Simulation summary

Crystal; Space group; System; Method; Remark; Total magnetic moment per atom [μB/atom]
Co2NiCu; R3m; (11-20) surface, 6.2 Å film; PBEsol; -; 1.00
KSmPdO3; C2/m; (100) surface, 6.3 Å film; r2SCAN; doubtful: the cell isn't fully relaxed; 0.83
VAu3; P6_3/mmc; (0001) face, 9.2 Å thick film; MS1; not the ground state; 0.74
Co8Pt3; C2/m; (100) surface, 11.7 Å film; PBEsol; -; 1.41
inverse Heusler Mn2CoSb; -; (110) face, 4.2 Å thick film; SCAN+rVV10; -; 2.38
CsYMnBr6; P312; -; LDA; -; 0.56
Pt4Ni; I4/m; (110) face, 4.3 Å thick film; BEEF-vdW; -; 0.54
MnRuNiGa; F-43m; -; PBEsol+SOC; -; 1.00
Ni2MnGa; I4/mmm; (100) face, 3.7 Å thick film; MS0; -; 1.27
Fe2Pd8Sb; C2/m; (110) surface, 7.6 Å film; PBEsol; -; 0.70
MnPt2Al4; R-3m; (0001) face, 13.5 Å thick film; LDA; -; 0.26
RbMgCrF6; P312; -; HSE06; -; 0.33